{"formula": "Ta2PtAl3", "sg": "P63/mmc", "xc": "PET-OMat-S (machine-learned potential)", "K0 [GPa]": 174}
{"formula": "AuCu14Al", "sg": "Amm2", "xc": "r²SCAN+SOC", "density of states within about 0.4 eV of the Fermi energy [states/eV per atom]": 0.297}
{"formula": "Sc2PdZn5", "sg": "P21/m", "case": "neutral vacant Pd site, 32-atom supercell, elemental reference states", "xc": "MACE-MPA-0 (machine-learned potential)", "ΔEf [eV]": 1.68}
{"formula": "Hg2SeTe", "sg": "P3m1", "case": "I on the Te site (site 1 of 3), substituted fraction x = 1/9", "xc": "r²SCAN+D3(BJ)", "remark": "doubtful: it includes the strain energy of another functional's geometry", "ΔE_sub [eV]": -0.18}
{"formula": "HgTeCl", "sg": "P-1", "case": "nanosheet, 2 monolayers", "xc": "r²SCAN+D3(BJ)", "reciprocal of the direction-averaged inverse hole effective mass [m_e]": 0.298}
{"formula": "ScAlCl6", "sg": "R3", "case": "nanosheet, 2 monolayers", "xc": "r²SCAN", "calculated energy gap [eV]": 4.34}
{"formula": "Sr3CaN2H2", "sg": "R-3m", "xc": "r²SCAN", "cell volume per atom [Å³/atom]": 18.9}
{"formula": "Mg2HfO4", "sg": "C2/m", "xc": "MACE-MPA-0 (machine-learned potential)", "cell volume per atom [Å³/atom]": 13.2}
{"formula": "Rb2AgCoCl6", "sg": "Fm-3m", "xc": "HSE", "calculated max. energy gap near EF [eV]": 2.121, "calculated HOMO-LUMO energy gap ΔEHL [eV]": 2.121}
{"formula": "SrAl", "sg": "R-3m", "case": "(11-20) slab, d_slab = 6.7 Å", "xc": "HSE03", "density of states within about 0.2 eV of the Fermi energy [states/eV per atom]": 0.680}
{"formula": "Nb6Mo5Pt", "sg": "C2/m", "xc": "r²SCAN", "length of lattice vector a [Å]": 7.879, "lattice parameter b [Å]": 13.65, "c [Å]": 4.550}
{"formula": "Ca4Mn5CuNi2As8", "sg": "Fmm2", "xc": "PBEsol+DMFT", "maximum dynamically screened moment of a d shell in the paramagnetic state [μB]": 3.614, "maximum equal-time d-shell moment [μB]": 3.736}
{"formula": "Sn2WMo2S10", "sg": "Cm", "case": "nanosheet, 2 monolayers", "xc": "rVV10", "energy of cleavage [J m⁻²]": 0.44}
{"formula": "Au6In2Sn", "sg": "C2/m", "case": "(100) surface, 6.5 Å film", "xc": "r²SCAN", "electron work function [eV]": 4.41}
{"formula": "Pd4Bi3", "sg": "I4/mmm", "xc": "GGA-PBEsol", "cell volume per atom [Å³/atom]": 19.6}
{"formula": "Np2AsP", "sg": "P4/mmm", "xc": "HSE", "density of states within about 0.4 eV of the Fermi energy [states/eV per atom]": 0.622, "spin polarization around the Fermi energy [%]": 79.89, "max. atomic spin moment ms [μB]": 3.616}